First-principles data

gas-phase reaction MoH2Cp2 + Si(NH2)4 → MoH2(NH2)Cp + Si(NH2)3(cyclo[CHCHCHCHCH]), second reactant: a molecular model of an amino group; surface modeled: silicon nitride by r2SCAN-D4//ωB97X-D3(BJ) (remark: not checked against measurements) → Δ$_r$H(298 K) 250.8 kJ/mol
the aqueous cleavage of the Si-N bond of Si(NHSiH3)(OH)2-NHSiH3 (a cluster model of silicon nitride) by HF2⁻, 3 further explicit waters, etchant at 1 mol/L, associative path by ωB97M-V/SMD//B3LYP-D4 (remark: this method missed its lab check) → G$_{rel}$ of the 3rd TS (Si-N bond-breaking step, T = 25 °C, zero at isolated reactants) 5.4 kJ/mol
monoclinic zirconium dioxide in P2$_1$/c, no. 14, indium dopant on a zirconium site, charge 0, spin 1/2, about C1 symmetry, nucleus: O with 2 Zr at 2.02 to 2.15 Å and 1 In at 2.12 Å, 3.04 Å from the atom with the most spin by DD-PBE0 on HSE06 geometries (remark: a lower, rearranged state exists) → isotropic hyperfine parameter a for ¹⁷O -1.95 MHz, anisotropic part b of the ¹⁷O hyperfine interaction (A∥ = a$_{iso}$ + 2b) -3.51 MHz, ¹⁷O quadrupolar coupling constant C$_Q$ -2.66 MHz, Voronoi atomic spin population ρ 0.018 electrons
alpha-quartz germania in P3$_1$21, no. 152, manganese dopant on a germanium site by r2SCAN with HSE06 band edges (remark: less sure for a partly filled d or f shell; the host's gap may be too narrow; this method missed its lab check) → (+/0) defect level above the top of the valence band 2.47 eV, (+/0) defect level below the bottom of the conduction band 3.02 eV, (0/-) defect level above the top of the valence band 3.99 eV, (0/-) defect level below the bottom of the conduction band 1.50 eV
low-cristobalite SiO$_2$(101) carrying 4.9 single (Q³) SiOH groups per 100 Å², reaction O-H* + SnEt4 → O-SnEt3* + C2H6 (first ligand exchange), 1.63 nm² cell by HSE06-D3(BJ)//r2SCAN+rVV10 → calculated band gap of the thin slab before the reaction step (surface states included) 7.75 eV, highest occupied level of the slab relative to the vacuum level before the reaction -9.20 eV, lowest unoccupied orbital energy of the unreacted slab on the vacuum scale -1.44 eV, calculated band gap of the thin slab at the transition state (surface states included) 6.01 eV, calculated thin-slab band gap including surface states after the reaction and removal of any gaseous product 5.90 eV, slab HOMO energy vs. vacuum after reaction (any gas-phase product removed) -6.82 eV
indium gallium oxide (amorphous, 3 In per 1 Ga), In atom (neighbours O at 2.05, 2.08, 2.11, 2.12 and 2.24 Å; nearest metal Ga at 3.15 Å), defect-free, quenched sample 7 by HSE06 ΔSCF on r2SCAN geometries (remark: not checked against measurements; a learned potential made the glass) → ΔE$_B$(In 3d) with respect to the pristine-film In average -0.17 eV
monoclinic HfO2 in P21/c, Zr on Hf's site next to interstitial Cu, charge 0, spin 1/2, about C1 symmetry, nucleus: O with 3 Hf at 2.12 to 2.22 Å and 1 Zr at 2.32 Å, 2.32 Å from the atom with the most spin by HSE06 (remark: this charge is never the stable one) → isotropic hyperfine parameter a for ¹⁷O -10.9 MHz, anisotropic part b of the ¹⁷O hyperfine interaction (A∥ = a$_{iso}$ + 2b) -6.86 MHz, ¹⁷O quadrupolar coupling constant C$_Q$ -0.50 MHz, EFG asymmetry parameter η 0.07, Voronoi atomic spin population ρ 0.059 electrons, integrated s spin density inside the atomic PAW sphere 0.001 electrons
one rhenium atom on an unsupported 1T-phase ZrS$_2$ monolayer with one sulfur vacancy on the upper side by HSE06+rVV10 on r2SCAN+rVV10 geometries (remark: not checked against measurements; a trap on the path costs more to leave) → through-sheet diffusion barrier from above, starting at the landing site 1.28 eV, permeation barrier through the sheet from the lower side, relative to the adsorption site where the atom lands 2.24 eV
α-Al2O3 in R-3c, Ca on Al's site next to interstitial H, charge -1, spin 1/2, about C1 symmetry, nucleus: O with 3 Al at 1.81 to 1.93 Å, 1 H at 1.98 Å and 1 Ca at 2.08 Å, 1.98 Å from the atom with the most spin by HSE06 (remark: this charge is never the stable one) → smallest-magnitude principal value of the ¹⁷O hyperfine tensor -42.7 MHz, principal component of A(¹⁷O) with the second-largest magnitude -42.8 MHz, largest-magnitude principal value of the ¹⁷O hyperfine tensor -71.1 MHz, core-polarization contribution to the ¹⁷O isotropic hyperfine coupling constant 6.67 MHz
a bilayer of PtSSe (S-Pt-Se from the bottom) on SnS2 in AbC AcB stacking, sites lettered from the bottom, anions in capitals, strained to a common lattice by rev-vdW-DF2 with spin-orbit coupling (remark: not checked against measurements) → VBM relative to the vacuum level above (at 0.34 of the way from Γ to K) -5.494 eV, projected weight of the highest-energy valence band state on layer 1 from the bottom 13 %, projected weight of the highest-energy valence band state on layer 2 from the bottom 87 %, conduction band minimum at M relative to the top vacuum level -4.705 eV, share of the CBM partial charge density in layer 1 from the bottom 94 %, share of the CBM partial charge density in layer 2 from the bottom 6 %
reaction Al(CH$_3$)$_3$* → Al(CH$_3$)$_2$* + CH$_3$* on Al/Rh-terminated RhAl(110) precovered with 11.9 F per nm², 1.01 nm² cell by r2SCAN+rVV10//rev-vdW-DF2 (remark: the same calculation in rev-vdW-DF2 missed its lab check on clean surfaces' barriers; the surface itself rearranges; the layer rearranges into a lower form than its reference; an adsorbed state may be short-lived; it may split as it lands; the layer has a lower arrangement that the search missed; the saddle has no imaginary mode on a rigid slab; counts from the reactant's rearranged layer; may include a further rebuilding of the surface) → activation barrier relative to the adsorbed reactant 0.13 eV
InGaZnO$_4$ (amorphous, quench rate = 270 K/ps), In atom (bonded to 6 O; 3.33 Å from the defect) at an O vacancy with one H 4.6 Å away (charge +1; as H on metal; the missing O was bonded to 1 In and 3 Zn; the metals nearest to the vacant site are Zn at 1.9 Å, Zn at 2.3 Å, In at 2.6 Å, Zn at 2.9 Å and Ga at 3.2 Å) by r²SCAN (remark: such values missed their lab check, which had only other elements; a learned potential made the glass; includes a lasting rearrangement of the glass) → quadrupole coupling constant C_Q of ¹¹⁵In 277 MHz, EFG asymmetry parameter η 0.33